Simulation summary

Q: What does r2SCAN+rVV10 give for a single Co adatom on Ta(110) with Pd in a quarter of its top layer (remark: functionals disagree on its spin; the added element's arrangement is assumed)?
A: The energy change upon incorporation by exchange with a surface atom is -0.376 eV.

Task: estimate the r2SCAN+rVV10 result for an aluminum adatom on copper (110).
Answer: energy change upon incorporation by exchange with a surface atom -0.195 eV

Q: What does r2SCAN+rVV10 give for a single Pd adatom on Mg(0001)?
A: The energy change upon incorporation by exchange with a surface atom is -1.183 eV.

Task: estimate the r2SCAN+rVV10 result for the W monomer on Mo(110) with a quarter of the first-layer atoms replaced by Ag (remark: the adatom is metastable, as it's lower once it enters or rearranges the surface; the added element's arrangement is assumed).
Answer: energy change upon incorporation by exchange with a surface atom -2.412 eV